crystal, system, theory, widest angle at tellurium between Te–F and Te–O bonds [deg]
gaseous TeOF3, name: trifluorooxotellurium, ωB97X-D3(BJ), 103